Computed values

crystal; space group; method; net magnetic moment μ [μB/atom]
Cs4Fe2O5; C2/c; r2SCAN+U; 0.00
manganese tin niobium oxide (MnSn₂NbO₈); No. 65; r2SCAN+U; 0.00
NiSbAsO₆; No. 163; r2SCAN+U; 0.00
Sc₅CoAl₄ intermetallic; No. 123; r²SCAN; 0.06
CrRh₅Ga₄ intermetallic; No. 47; r²SCAN; 0.00
Eu₂Pb intermetallic; No. 62; r²SCAN; 0.00
manganese palladium oxide (MnPdO₄); No. 12; r2SCAN+U+rVV10; 0.00
strontium gallium tungsten oxide (SrGaWO₅); No. 15; r2SCAN+U; 0.00
Ba3ZnIr2O9; P63/mmc; r²SCAN; 0.00
C18H20CoN4O6; P-1; r2SCAN+rVV10; 0.06
calcium nickel cobalt fluoride (CaNiCoF₆); No. 102; r2SCAN+U; 0.11
Na₂RuH₂F₈; No. 12; r²SCAN; 0.00
ScTaFe₂ intermetallic; No. 123; r²SCAN; 0.00
Sr₈InGa₂ intermetallic; No. 12; r²SCAN; 0.09
Mn₃FeCo₄ intermetallic; No. 123; r²SCAN; 2.14
potassium iron selenide (K₃FeSe₃); No. 14; r2SCAN+rVV10; 0.00